First-principles data

TlF [P6₃/mmc] by r2SCAN+rVV10 → energy relative to the Pbcm phase 131.6 meV/atom